{"compound": "O2 on Ni(111) in the presence of 1/2 ML of O adatoms", "method": "BEEF-vdW (VASP)", "O2 dissociation barrier [eV]": 1.27, "ΔE for dissociative adsorption of O2 [eV]": -0.26, "work function of the surface before the arrival of O2 [eV]": 6.82}
{"compound": "O2 on O(1/4 ML)/Ru(1 ML)/Re(0001)", "method": "BEEF-vdW (VASP, spin orbit: False, vacuum ang: 15)", "O2 dissociation barrier [eV]": 0.00, "ΔE for dissociative adsorption of O2 [eV]": -3.79, "work function of the surface before the arrival of O2 [eV]": 5.35}